{"formula": "H₂ on the (0001) surface of ruthenium precovered with 6.9 CH₃ species per nm²", "case": "A = 1.02 nm²", "xc": "rev-vdW-DF2", "net Bader charge on the adsorbate [e]": -0.08, "work function change on adsorption [eV]": 0.10, "highest harmonic wavenumber of the adsorbate [cm-1]": 2242}
{"formula": "Ir(cyclo[CCHCHCHCH]) adsorbed on Si-terminated IrSi(011) (axes b < a < c)", "xc": "rev-vdW-DF2", "net Bader charge on the adsorbate [e]": -0.86, "work function change on adsorption (one adsorbate per 1.57 nm²) [eV]": -0.58, "highest harmonic wavenumber of the adsorbate [cm-1]": 3156}